DD-r2SCAN gives C on Si's site next to N on C's site in 4H-SiC (P63mc) (in its lowest form at each charge) (remark: not checked against measurements) a minimum principal component of the elastic dipole tensor for q = 0 (positive = expansive) of -19.4 eV, a P<sub>2</sub> (q = 0), elastic dipole tensor eigenvalue with P<sub>1</sub> ≤ P<sub>2</sub> ≤ P<sub>3</sub> (positive for expansion) of -17.4 eV and a P<sub>1</sub> in the 0 charge state (elastic dipole principal values ordered P<sub>1</sub> ≥ P<sub>2</sub> ≥ P<sub>3</sub>, positive for dilatation of the crystal) of 4.6 eV.

HSE06 ΔSCF on r2SCAN+rVV10 geometries gives a C atom (in C2H3O2; bonded to 2 O and C) of reacted acetic acid (split into C2H3O2 (on Al) and H (on O)) on clean (1-102)-oriented α-Al<sub>2</sub>O<sub>3</sub> surface (coverage 0.82 per nm²) (remark: not checked against measurements; other products may be lower; less sure, as electrons probably drifted into a level that the hole pulls down) a C 1s core-level shift with respect to C bound to 2 O and another C in gaseous AcOH of -0.64 eV.

PBEsol on rescaled r2SCAN geometries predicts that a self-supporting film (orientation (111), thickness 1.24 nm) of orthorhombic titanium disilicide (TiSi<sub>2</sub>) (Fddd) (with a the shortest axis and c the longest, 20 atomic layers, both faces Si-terminated and cut 0.28 Å above the next Si layer, with 4.4 Cl atoms/nm² adsorbed in an ordered layer on the top face, 300 K, current along [10-1]) (remark: not checked against measurements; for the clean film: partly reconstructed from the ideal cut) has a ballistic conductance normalized to the clean-film value in the same crystallographic direction of 0.941.

r2SCAN meta-GGA predicts that an O atom (bonded to 1 Ga and 2 Zn; 3.37 Å from the defect) at an O vacancy holding two H (charge 0; as two H on metals; the missing O was bonded to 2 In and 1 Ga; nearest metals Ga at 1.8 Å, In at 2.1 Å, In at 2.5 Å, Ga at 3.0 Å and Zn at 3.0 Å) in amorphous In-Ga-Zn-O (In:Ga:Zn = 2:3:1) (remark: such values missed their lab check; a learned potential made the glass) has a ¹⁷O quadrupolar coupling constant C_Q of 4.56 MHz and an EFG asymmetry parameter η of 0.80.